Compound; Method; Remark; Eb for penetration through the sheet, from the landing site [eV]
one Sc atom on freestanding single-layer graphene hosting a DV(555-777) defect; HSE06+rVV10 on r2SCAN+rVV10 geometries; not checked against measurements; 5.37